First-principles data

r²SCAN-D4/SMD//B3LYP-D4 run on Si–O bond cleavage by aqueous F⁻ in the low-k organosilicate cluster model Si(CH₃)₃-OSiH₃, 3 extra explicit H2O, [etchant] = 1 M, associative pathway (remark: this method missed its lab check) finished: Gibbs free energy of activation ΔG‡ at 25 °C for the greatest climb from the reactants or any previously reached minimum = 87.7 kJ/mol, common logarithm of the transition-state theory (TST) rate per bond per second in 1 molar etchant at 25 °C = -2.6
r²SCAN-D4/SMD//B3LYP-D4 run on aqueous Si-N bond scission in Si(NH₂)F₂-NH₂ (a cluster representing silicon nitride) by HF in the presence of H₃O⁺, with 3 extra waters treated explicitly, 1 mol L⁻¹ preassembled etchant, via an associative path other than the lowest path identified (remark: this method missed its lab check; rough, as a constrained structure stands in for a saddle; ωB97M-V's Si-N barriers are far below those from measured etch rates) finished: Gibbs free energy of activation ΔG‡ at 25 °C for the greatest climb from the reactants or any previously reached minimum = 72.6 kJ/mol
PBE0-D3(BJ)/SMD//B3LYP-D4 run on the aqueous cleavage of the Si-O bond of Si(OH)F2-OSiH3 (a cluster model of SiO2) by F⁻, 1 further explicit water, etchant at 1 mol/L, associative path (remark: this method missed its lab check; with so few waters the separated reactants lie too high, so the etchant seems too reactive) finished: Gibbs free energy of activation ΔG‡ at 25 °C for the greatest climb from the reactants or any previously reached minimum = 73.6 kJ/mol, common logarithm of the transition-state theory (TST) rate per bond per second in 1 molar etchant at 25 °C = -0.1
ωB97M-V/SMD//B3LYP-D4 run on aqueous cleavage of the Si-O bond of Si(OH)2(O⁻)-OSiH3 (a cluster model of SiO2 in an alkali) by HF2⁻, 3 extra explicit H2O, [etchant] = 1 M, associative pathway (remark: this method missed its lab check; continuum solvation is poor at so high a charge) finished: Gibbs free energy of activation ΔG‡ at 25 °C for the greatest climb from the reactants or any previously reached minimum = 56.5 kJ/mol, common logarithm of the transition-state theory (TST) rate per bond per second in 1 molar etchant at 25 °C = 2.9, Eyring log(k2/M⁻¹ s⁻¹) per bond at 25 °C and infinite dilution = 8.5
DLPNO-CCSD(T)/CBS//B3LYP-D4 plus ωB97M-V/SMD solvation run on OH⁻-induced splitting of GeF₃-SiH₃ (SiGe model cluster) at its Ge–Si bond under aqueous conditions, 3 extra explicit H2O, [etchant] = 1 M, associative pathway (remark: this method missed its lab check; ωB97M-V's barriers for Ge and SiGe are far above those from measured etch rates) finished: Gibbs free energy of activation ΔG‡ at 25 °C for the greatest climb from the reactants or any previously reached minimum = 167.8 kJ/mol, common logarithm of the transition-state theory (TST) rate per bond per second in 1 molar etchant at 25 °C = -16.6
PBE0-D3(BJ)/SMD//B3LYP-D4 run on aqueous-phase Si–H hydrolysis of SiF₃-H by H2O, in neat water with 3 additional explicit waters, associative route (remark: this method missed its lab check) finished: Gibbs free energy of activation ΔG‡ at 25 °C for the greatest climb from the reactants or any previously reached minimum = 54.6 kJ/mol, log10 of the per-bond transition state theory rate in s⁻¹ at 25 °C in pure H2O = 3.2
ωB97M-V/SMD//B3LYP-D4 run on hydrolytic cleavage of the titanium–oxygen bond of the TiO₂ model compound Ti(OH)₃-OTi(OH)₃ by H2O in an aqueous medium, extra explicit H2O: 3, medium: pure water, reaction: hydrolysis (remark: this method missed its lab check; the metal has fewer neighbors than in many solids, so may react far more easily than its film; the metal may hold too few waters; ωB97M-V's barriers on metals are below measured ones; forms with a further bridge, which can be much lower, were left out) finished: Gibbs free energy of activation ΔG‡ at 25 °C for the greatest climb from the reactants or any previously reached minimum = 46.4 kJ/mol, log10 of the per-bond transition state theory rate in s⁻¹ at 25 °C in pure H2O = 4.7
PBE0-D3(BJ)/SMD//B3LYP-D4 run on Si–Si scission by 2 HF(aq) in Si(SiH₃)₂(OH)-SiH₃ (Si cluster model), 1 M pre-complexed etchant, +3 explicit H2O, associative route (remark: this method missed its lab check) finished: Gibbs free energy of activation ΔG‡ at 25 °C for the greatest climb from the reactants or any previously reached minimum = 109.0 kJ/mol, lg(k/s⁻¹) per bond from Eyring theory at 25 °C and c(preassociated etchant) = 1 mol/L = -6.3